Computed values

When an O atom (bonded to 3 Ga; 3.09 Å from the defect) at interstitial H (charge -1; as a hydroxyl; nearest metals Ga at 2.4 Å, Ga at 2.4 Å, Ga at 2.5 Å, Ga at 3.0 Å and Ga at 3.2 Å) in a-Ga2O3 is calculated with DFT (r2SCAN) (remark: such values missed their lab check; a learned potential made the glass; metals trap two of the electrons), the oxygen-17 quadrupolar coupling C_Q is 3.97 MHz and the ηQ is 0.36.

When a B vacancy (V_{B}) in hexagonal boron nitride (at the measured lattice, charge 0, spin 1/2, about C2v symmetry, nucleus: N with 3 B at 1.45 to 1.46 Å, 4.42 Å from the atom with the most spin, mean of 2 alike) is calculated with r2SCAN on HSE06 geometries (remark: may be spin-contaminated; in a test radical the isotropic part was over 25% off the all-electron value), the isotropic hyperfine parameter A_iso of ¹⁴N is -12.2 MHz and the dipolar hyperfine coupling T of ¹⁴N (A∥ = A_iso + 2T) is -2.66 MHz.

When an O atom (bonded to 3 In and 1 Zn; 3.12 Å from the defect) at interstitial H (charge +1; as a hydroxyl; nearest metals In at 2.4 Å, Zn at 2.4 Å, Zn at 2.5 Å, Zn at 2.6 Å and Zn at 2.7 Å) in a-InGaZnO (In:Ga:Zn = 2:1:3) is calculated with DFT (r2SCAN) (remark: such values missed their lab check; a learned potential made the glass), the oxygen-17 quadrupolar coupling C_Q is 1.92 MHz and the ηQ is 0.88.

We ran binary-encounter-Bethe (BEB) theory on Hartree-Fock orbitals with an ωB97M-V threshold on gaseous TaO(OH)(OtBu)2 (name: bis(tert-butoxo)(hydroxo)oxotantalum) (remark: not checked against measurements) and found that its electron-impact total ionization cross section (TICS) at 100 eV is 29.2 Å², its electron-impact total ionization cross section (TICS) at 200 eV is 24.1 Å², its electron-impact total ionization cross section (TICS) at 500 eV is 14.6 Å² and its electron-impact total ionization cross section (TICS) at 1000 eV is 8.94 Å².

We ran binary-encounter-Bethe (BEB) theory on G0W0 levels//ωB97X-D3(BJ) on gaseous La(NH2)2 (name: diamidolanthanum) (remark: not checked against measurements) and found that its electron-impact total ionization cross section (TICS) at 50 eV is 13.4 Å², its electron-impact total ionization cross section (TICS) at 70 eV is 13.4 Å², its electron-impact total ionization cross section (TICS) at 100 eV is 12.6 Å², its electron-impact total ionization cross section (TICS) at 200 eV is 9.59 Å², its electron-impact total ionization cross section (TICS) at 500 eV is 5.48 Å² and its electron-impact total ionization cross section (TICS) at 1000 eV is 3.28 Å².

When a Cl interstitial defect (Cl_{i}) in niobium(IV) carbide (Fm-3m) (another low site, Cl takes a site of C and pushes that atom out, Cl next to 6 Nb and 13 C, host C displaced off the lattice sites, 0.10 Å from the nearest ideal C site) is calculated with DFT (r2SCAN) (remark: rough, from a coarse k-mesh), the relaxation volume ΔV_rel is 20.9 Å3.

When a surface O atom (bonded to H and 3 Hf; 2.5 Å below the adsorbate-free surface's top heavy atom) beside intact adsorbed SiMe2Cl2 on amorphous HfO2 with 6.7 OH per nm² (coverage 0.84 per nm²) is calculated with r2SCAN+rVV10 (remark: one small patch, and a learned potential made the glass; at best metastable, as a reacted form is lower; a bond of the surface opens), the O–H bond length is 0.96 angstrom, the O-Hf bond length (min) is 2.10 angstrom and the longest O–Hf bond length is 2.37 angstrom.

When Si-H bond breaking of SiH(GeH3)2-H, modeling SiGe, through acid hydrolysis with H3O⁺ in aqueous medium (3 further explicit waters, etchant at 1 mol/L, direct path with no adduct) is calculated with LC-ωPBE-D3(BJ)/SMD//B3LYP-D4 (remark: this method missed its lab check; the change with temperature is unreliable; probably too high, as the hydronium must stay beside the bond), the log10 of the Eyring rate constant per bond (s⁻¹) at 80 °C and 1 M etchant is -8.5 and the log10 of the Eyring rate constant per bond (s⁻¹) at 160 °C and 1 M etchant is -6.2.

We ran r2SCAN+rVV10 on the reaction O-H* + MgCp2 → O-Mg(C5H5)* + CpH (first ligand exchange) on hydroxylated bixbyite In2O3(111) with 3.4 bridging OH/nm² (1.78 nm² cell) and found that its transition-state interatomic distance of the H–C bond made in the reaction is 1.38 angstrom, its transition-state interatomic distance of the Mg–O bond made in the reaction is 2.39 angstrom, its TS bond length of the O–H bond that is cleaved is 1.31 angstrom, its length of the shortest of 5 scissile Mg–C bonds in the TS geometry is 2.43 angstrom, its TS bond length r(Mg–C), longest of 5 bonds broken in the reaction is 3.56 angstrom and its lower bound on the imaginary frequency of the transition state is 1142 cm^-1.

We ran r2SCAN on r2SCAN+rVV10 geometries on a freestanding ZrO2 membrane with (010) faces and 6 cation layers, derived from the polar oIII polymorph (Pca2_1) (polar axis c, with 2 NH3 taken up on each face per 27 Å² cell) (remark: not checked against measurements; the bare film is only metastable) and found that its average adsorption energy E_ads per NH3 molecule, referenced to the clean slab (negative if favourable) is -1.168 eV.

We ran optB88-vdW//rev-vdW-DF2 on the reaction 5 Mo(N(CH3)2)4(g) + 3/2 Si2H6(g) → Mo5Si3(s) + 29/2 HN(CH3)2(g) + 11/2 CH3NCH2(g) (remark: this method missed its lab check, putting depositions too far uphill) and found that its reaction energy from total electronic energies is -3.33 eV, its Gibbs free energy change at 200 °C for gaseous reactants and products each at 1 bar is -12.78 eV, its Gibbs free energy change at 300 °C for gaseous reactants and products each at 1 bar is -14.80 eV and its Gibbs free energy change at 400 °C for gaseous reactants and products each at 1 bar is -16.78 eV.

When Au substituting for Sn (Au_{Sn}) in rutile tin(IV) oxide (net spin 0 μB at charge +1 and 1 μB at charge 0) is calculated with hybrid DFT (HSE06), the offset ΔQ of the potential energy curve minima for charge states +1 and 0 is 1.76 amu^½ Å and the maximum displacement of any atom between the q = +1 and q = 0 geometries is 0.20 angstrom.

When an antiparallel bilayer of GaSe-type AlSe on ZrS2 in AbC CbbC stacking (sites lettered from the bottom, anions in capitals, strained to a common lattice) is calculated with rev-vdW-DF2 (remark: not checked against measurements; sensitive to the choice of valence shells), the energy relative to AbC AccA stacking is 68.17 meV per unit cell and the vertical distance between the nearest atomic planes of adjacent layers is 3.620 angstrom.

We ran detailed balance with unit sticking on r2SCAN+rVV10//rev-vdW-DF2 on adsorbed cyclo[CH(SiI3)CHCHCHCH] on tetragonal MoSi2(110) with Mo/Si termination (remark: the same calculation in rev-vdW-DF2 missed its lab check on binding energies; some starts fell apart, so it may be short-lived) and found that its log10 of the thermal desorption rate constant k_des in s⁻¹ at 200 °C is -11.7, its log10 of the thermal desorption rate constant k_des in s⁻¹ at 300 °C is -6.5 and its log10 of the thermal desorption rate constant k_des in s⁻¹ at 400 °C is -2.9.

We ran LAK on r2SCAN geometries on a Ga atom (bonded to 5 O; 3.46 Å from the defect) at an O vacancy (charge 0; the missing O was bonded to 3 Ga; nearest metals Ga at 1.7 Å, Ga at 2.2 Å, Ga at 2.2 Å, Ga at 3.4 Å and Ga at 3.5 Å) in indium gallium oxide (amorphous, 1 In per 5 Ga) (remark: such values missed their lab check; a learned potential made the glass; includes a lasting rearrangement of the glass) and found that its C_Q (e²qQ/h) of ⁷¹Ga is 13.5 MHz.

When C2H2 adsorbed on Al-terminated D023-ZrAl3(110) is calculated with RPBE//rev-vdW-DF2 (remark: the same calculation in rev-vdW-DF2 missed its lab check on binding energies), the harmonic Gibbs free energy of adsorption at 10 Pa and 200 °C is -0.59 eV, the harmonic Gibbs free energy of adsorption at 10 Pa and 300 °C is -0.33 eV and the harmonic Gibbs free energy of adsorption at 10 Pa and 400 °C is -0.07 eV.

When the Sc-Sc pair (Sc_{Si}–Sc_{Si}) in 4H-carborundum (P63mc) (on the quasi-cubic site of Si and the quasi-cubic site of Si, net spin 1 μB at charge -1 and 0 μB at charge -2) is calculated with DD-r2SCAN (remark: the pair isn't bound at some charges), the offset ΔQ of the potential energy curve minima for charge states -1 and -2 is 0.85 amu^½ Å and the maximum displacement of any atom between the q = -1 and q = -2 geometries is 0.09 angstrom.

When the elementary step *Al(acac) → *Al + *acac over Rh(100) (acac: acetylacetonate) is calculated with optB88-vdW//rev-vdW-DF2 (remark: this method puts whole depositions too far uphill), the ΔE_rxn (species adsorbed separately) is 0.57 eV.

We ran rev-vdW-DF2 on Al(C2H5)3 adsorbed on Al-terminated NiAl(100) (remark: some starts fell apart, so it may be short-lived) and found that its minimum Al-Al bond length between adsorbate and surface is 2.52 angstrom, its d(C_ads–Al_surf), shortest is 2.20 angstrom, its d(H_ads–Al_surf), shortest is 2.02 angstrom, its longest intra-adsorbate Al-C bond length is 2.24 angstrom and its d(C–C) in the adsorbate is 1.54 angstrom.

We ran transition-state theory on r2SCAN+rVV10 on the reaction Ge-Ge + H2 → Ge-H + H-Ge of one molecule with one Ge-Ge bond in GeSe (amorphous) (at one 2.72 Å bond picked as typical, with the attacked Ge bonded to 2 Se and 1 Ge, and the leaving Ge to 2 Se and 2 Ge at angles of 114°, 115° and 127° to the bond) (remark: not checked against measurements; a learned potential made the glass; no tunnelling or back reaction) and found that its log₁₀(k0/s⁻¹) at 25 °C, with the zero-point term absorbed into the prefactor k0 is 13.0, its common logarithm of the rate constant in s⁻¹ at T = 400 °C, given a molecule neighboring the bond is 3.5, its reaction rate per bond at 400 °C in equilibrium with a gas reservoir at 1 bar (log10 of the value in s⁻¹) is -2.2, its log₁₀(k0/s⁻¹) at 400 °C, with the zero-point term absorbed into the prefactor k0 is 12.1, its common logarithm of the rate constant in s⁻¹ at T = 900 °C, given a molecule neighboring the bond is 6.8 and its reaction rate per bond at 900 °C in equilibrium with a gas reservoir at 1 bar (log10 of the value in s⁻¹) is 1.4.

When the reaction Sc(Me-amd)Cp2* → Sc(CH3NC(CH3)NCH2)Cp2* + H* on Al/Sc-terminated Al3Sc(111) precovered with 2.0 (Cp) per nm² (2.03 nm² cell, Me-amd: N,N'-dimethylacetamidinate) is calculated with harmonic transition-state theory on rev-vdW-DF2 (remark: this method missed its lab check on clean surfaces' barriers; any barrier to entering the layer is left out; may be too fast, as any rise to the separated fragments isn't counted), the log10(reaction probability per collision from the gas) at 300 °C, site blocking by the layer ignored is -6.9.

When the aqueous oxidation of the Si-Si bond of SiH(NH2)2-SiH3 (a cluster model of silicon-rich nitride) by HO2⁻ (3 further explicit waters, etchant at 1 mol/L, multistep oxidation) is calculated with ωB97M-V/SMD//B3LYP-D4 (remark: this method missed its lab check; probably overstates the barrier, as another protonated group would leave first), the Δ‡G at 25 °C (greatest increase from the reactants or any preceding local minimum, counting those off the path) is 38.7 kJ/mol, the log10 of the Eyring rate constant per bond (s⁻¹) at 25 °C and 1 M etchant is 6.0 and the decimal logarithm of the second-order Eyring rate coefficient per bond in dm³ mol⁻¹ s⁻¹ at 25 °C and infinite dilution is 7.4.

When an O atom (bonded to 1 In, 2 Ga and 1 Zn at 1.85 to 2.25 Å) in a-InGaZnO (In:Ga:Zn = 3:2:1) (defect-free, quenched sample 4) is calculated with r2SCAN with semicore states (remark: such values missed their lab check; a learned potential made the glass), the oxygen-17 quadrupolar coupling C_Q is -2.54 MHz.

We ran RPBE on r2SCAN geometries on one impact of a neutral 5 eV O atom on reorganized amorphous Si3N4 network with fluorine and NH present (incident along the normal, on a line that passes 1.77 Å from H 0.7 Å above the top and 1.30 Å from N at the top, slab at 0 K) (remark: not checked against measurements; one trajectory, not a mean; a learned potential made the glass) and found that its net energy change after the O impact: relaxed slab with the O plus whatever left it at rest, minus pristine slab plus free O is -1.23 eV.